{"compound": "bare W(100) slab", "system": "one impact of a neutral 15 eV He atom, incident along the normal, on a line that passes 1.45 Å from W at the top and 1.35 Å from W 1.5 Å below the top, slab at 0 K, at the moment of the greatest force on the projectile", "method": "r2SCAN molecular dynamics", "remark": "one trajectory, not a mean", "F_projectile [eV/Å]": 30.0, "instantaneous distance of the projectile from the nearest tungsten atom [Å]": 1.22, "depth of the impinging particle referenced to the topmost atom of the host (positive downwards) [Å]": 2.31, "projectile's kinetic energy [eV]": 1.58}